First-principles data

We ran HSE06+D3 on a sheet of NbS2H (space group R3m) (3 layers) and found that its cleavage energy Ecl is 0.3 J/m^2.